Calculated properties

MoF6 adsorbed on diamond(100)-(2×1) with one H on each dimer atom, associative (non-dissociative) adsorption at 0.99 nm⁻² / r2SCAN+rVV10 (remark: the gap nearly closes, so it's sensitive to the cell and method) / total Bader charge summed over the adsorbate atoms, net of nuclear charge: -0.36 e / adsorbate-induced shift of the vacuum level: 1.57 eV / adsorbate spin magnetic moment from Hirshfeld partitioning (absolute value): 0.35 μ_B
aluminum(III) oxide, Al primary knock-on atom (PKA), corundum, PKA CN = 6 (O), N = 190 atoms, T = 0 K, impulse ~3° off [10-10] and 37° off a PKA→ligand vector, impact parameter b = 0.6 Å for the Al atom 2.7 Å ahead, one MD run with E_PKA = 88.7 eV / PBEsol on r2SCAN geometries (remark: not checked against measurements) / stored defect energy after relaxation: 7.68 eV
tungsten silicide (I4/mmm), Ru diffusing interstitially / optB86b-vdW on r2SCAN geometries (remark: not checked against measurements) / activation energy for migration within the (001) plane: 2.78 eV / E_m (3D): 3.02 eV
pristine monoclinic HfO2(-111), reaction Hf(hfac)4* + 4 H* (on O) → Hf vacancy holding 4 H + Hf(hfac)4(g) at a top Hf atom (originally bonded to 6 O), periodic surface cell, 1.31 nm² in area / RPBE//r2SCAN+rVV10 (remark: not checked against measurements; a state may be metastable; crowded by its periodic images) / energy to desorb the etch product: -3.12 eV
oxygen incorporated at one Al lattice site 2.9 Å beneath the NiAl(100) surface (Al-terminated), O moves off-site on relaxation / rev-vdW-DF2 (remark: run without spin, though it may be magnetic; metastable, as a structure with a displaced host atom lies lower) / O z-coordinate relative to the top atoms of the clean slab (positive towards vacuum): -2.48 angstrom / off-site displacement of O: 1.57 angstrom / shortest O–Al distance: 1.87 angstrom / shortest O–Ni distance: 2.07 angstrom / Bader charge on O: -1.59 e / largest host-lattice atomic displacement u_max: 1.13 angstrom
α-cristobalite SiO2(101) with 4.9 single silanols per nm², C atom (in C5H13OSi; bonded to 3 H and C; one of 2 alike) of the adsorbed product of the step O-SiMe2(NMe2)* + iPrOH → O-SiMe2(OiPr)* + HNMe2 (earlier: SiMe2(NMe2)2 binds at O-H and loses NMe2 as HNMe2), coverage 0.61 per nm² / r2SCAN ΔSCF on r2SCAN+rVV10 geometries (remark: not checked against measurements; the product may have lower forms) / core-level C 1s binding-energy shift (relative to C bonded to 3 H and C in gaseous iPrOH): -0.03 eV / initial-state part of the C 1s shift (relative to C bonded to 3 H and C in gaseous iPrOH): 0.82 eV / final-state (screening) part of the C 1s shift (relative to C bonded to 3 H and C in gaseous iPrOH): -0.85 eV
rutile GeO2 (P42/mnm), Al on Ge's site, in its lowest form at each charge / DD-r2SCAN (remark: not checked against measurements) / relaxation volume in charge state 0: 1.0 Å³
pristine Mo(110), reaction [C4H7O]* + MoCl5 → Cl* + [C4H7O]MoCl4* at a full inhibitor layer of butanal (bound by butanal → C4H7O* + ½ H2; 5.9 per nm²), less one molecule per cell,, 1.54 nm² of surface per supercell / rev-vdW-DF2//r2SCAN+rVV10 (remark: not checked against measurements) / ΔE_r for forming the adsorbed products from the non-interacting reactants: -1.40 eV
titanium disilicide (Fddd), Br diffusing interstitially, fastest-direction component, along [001] indexed with a as the short axis and c as the long axis, host Si pushed off its site and replaced by Br in the equilibrium geometry / r2SCAN + harmonic transition-state theory (remark: not checked against measurements; the small cell strains the saddle, raising its energy; most of the impurity would be trapped at vacancies, so a measured diffusivity would be lower) / common logarithm of the diffusion constant in m² s⁻¹ at 100 °C: -38.8 / common logarithm of the diffusion constant in m² s⁻¹ at 400 °C: -24.5 / common logarithm of the diffusion constant in m² s⁻¹ at 800 °C: -17.9 / diffusion E_a (local Arrhenius slope, 400 °C): 2.38 eV / log₁₀ of the diffusivity prefactor in m²/s at 400 °C: -6.7
an O vacancy near the interface of HfO2 on Si(001), 6.6 Å into the amorphous HfO2 from interface 2, the lower (001) face of Si against HfO2, at a site bonded to 3 Hf / r2SCAN meta-GGA (remark: one site in one model; one charge is only metastable; the same calculation in HSE06 missed its lab check) / energy of the +1/0 charge transition level above the valence-band maximum of silicon: 0.95 eV
single Pb atom on unsupported 1H-phase MoS2 monolayer with a Mo vacancy and three of the S atoms bonded to it also missing, cut from the upper face, binding site reached from above the sheet / r2SCAN+rVV10 (remark: this method missed its lab check) / z coordinate relative to the sheet's mid-plane: 2.43 angstrom
reaction Ta(CH3O)5(g) + 2 SiHCl3(g) → TaSi2(s) + 5 CO(g) + 11/2 H2(g) + 6 HCl(g) / rev-vdW-DF2 (remark: this method missed its lab check, putting depositions too far uphill) / ΔE_elec of reaction: 14.80 eV / ΔG_rxn (200 °C, each gas at 1 bar): 4.46 eV / ΔG_rxn (300 °C, each gas at 1 bar): 2.70 eV / ΔG_rxn (400 °C, each gas at 1 bar): 0.94 eV
a rearranged form of amorphous Si3N4 with NH2 and NH, after replacing 3.4 NH2 per nm² by F, 1.16 nm² cell / r2SCAN+rVV10 (remark: one patch of a glass that a learned potential made) / mean QTAIM (Bader) atomic charge in the starting surface, surface Si subsequently bonded to 1 added F: 3.19 e / mean Bader charge of surface Si bonded to 1 added F, after modification: 3.24 e / mean Si–N back-bond length before modification, for back bonds that stay intact, surface Si bonded to 1 of the added F: 1.758 angstrom / mean Si–N back-bond length after modification, intact back bonds of surface Si bonded to 1 added F: 1.744 angstrom
gas-phase ion-pair formation e⁻ + Mg(OH)(OiPr) → Mg(OH)⁻ + OiPr⁺ (rearranged) + e⁻ / ωB97M-V//ωB97X-D3(BJ) (remark: not checked against measurements) / thermochemical threshold at 0 K: 8.50 eV
perovskite-phase CaTiO3 with 1 magnesium substituted for titanium and 1 oxygen vacancy for every 8 formula units, zero-stress geometry in P1, lowest-energy atomic arrangement found, axes chosen so that a_pc ≤ b_pc ≤ c_pc / DFT-LDA (remark: the same calculation in r2SCAN+rVV10 missed its lab check; the cell is polar, so this may be a frozen ferroelectric's response) / frequency of the soft mode polarized along a: 112 cm^-1 / soft phonon frequency for polarization along b: 91 cm^-1 / polar soft-mode frequency ω_SM along c: 55 cm^-1 / fraction of the a-axis ionic permittivity due to the soft mode: 0.18 / relative contribution of the soft mode to the lattice dielectric constant along b: 0.14 / c-axis soft-mode contribution normalized to the c-axis ionic dielectric constant: 0.29
gaseous SiF(NH2)3, name: triaminofluorosilane / ωB97M-V//ωB97X-D3(BJ) / weight of N-centered 2p orbitals in the vertical-ionization hole orbital: 98 % / √⟨r²⟩ of the orbital emptied upon vertical ionization: 1.8 angstrom
an O vacancy in amorphous In-Ga-Zn oxide (In:Ga:Zn = 5:1:3), 168-atom sample no. 4, Fermi level at the conduction band minimum, against ½O2 / DD-PBE0 (remark: a learned potential made the glass; not checked against measurements; corrected for the glass's own relaxation) / site-minimum formation energy, charge +2: 2.28 eV
the aqueous cleavage of the P-F bond of [PH(O)2-F]⁻ by OH⁻, 3 further explicit waters, etchant at 1 mol/L, direct path with no adduct / ωB97M-V/C-PCM//B3LYP-D4 (remark: this method missed its lab check; the change with temperature is unreliable; continuum solvation is poor at so high a charge) / base-10 logarithm of the per-bond Eyring rate in s⁻¹ at 80 °C and an etchant concentration of 1 mol L⁻¹: -1.5
m-hafnium(IV) oxide, Ti_Hf-F_i, charge-state-specific ground-state geometry / r2SCAN meta-GGA (remark: not checked against measurements) / defect relaxation volume in charge state -1 at E_F = E_VBM: -1.2 Å³ / trace of the relaxation volume tensor for q = -1, E_F at the CBM: -2.1 Å³ / gradient of formation energy against tensile biaxial strain, (001) plane, charge -1, p-type limit (E_F at VBM): 91 meV/% / linear coefficient of E_f(ε) for uniaxial stress in the [100] direction, ε > 0 in tension, charge state -1, ε_F at the VBM: 26 meV/%
antiparallel bilayer of InSe with its upper layer shifted 7/12 of the cell's long diagonal from AbbA AccA stacking, sites lettered from the bottom, anions in capitals, AbbA BaaB is at 1/3 / r2SCAN+rVV10 (remark: not checked against measurements) / energy relative to AbbA BaaB stacking: 11.52 meV per unit cell / perpendicular distance between facing atomic planes of neighbouring layers: 3.190 angstrom
gas-phase reaction Al(C2H5)2(hfac) → Al(C2H5)2 + hfac, hfac: hexafluoroacetylacetonate / CCSD(T)//PBE0-D3(BJ) (remark: not checked against measurements) / enthalpy of reaction at 298 K: 585.3 kJ/mol
SiHMe3 adsorbed on Si(100)-(2×1), with one OH and one H on each dimer, and every OH on the same side of the row, coverage 0.85 per nm², intact / HSE06-D3//r2SCAN+rVV10 (remark: not checked against measurements) / energy of adsorption, negative when adsorption is favorable: -0.44 eV
reaction Mo(Cp)* + H* → Mo* + CpH* on Si-terminated tetragonal MoSi2(112) / r2SCAN+rVV10//rev-vdW-DF2 (remark: the same calculation in rev-vdW-DF2 missed its lab check; the saddle is only one stage's, and another may be higher; a much lower path may exist; DFT didn't follow the whole path) / activation energy relative to the separately adsorbed reactants: 3.19 eV
gas-phase ion-pair formation e⁻ + n-C3F7I → CF3CFCF2I⁺ (rearranged) + F⁻ + e⁻, parent molecule: heptafluoro-1-iodopropane / B2GP-PLYP-D3(BJ)//ωB97X-D3(BJ) (remark: not checked against measurements) / thermochemical threshold at 0 K: 9.79 eV